## interstitial oxygen near the interfaces of SiO₂ with the two polar faces of 4H-SiC (model 3), 1.0 Å into the amorphous SiO2 from interface 1, the Si face, (0001), of 4H-SiC against SiO2, bonded to 2 Si at charge 0, bonded to 2 Si at charge -2
HISS results
remark: one site in one model; one charge is only metastable; the defect moves or rebonds away from this site; the same calculation in HSE06 missed its lab check
thermodynamic charge-state transition energy (0/-2) measured from the valence band top of 4H-SiC: 4.08 eV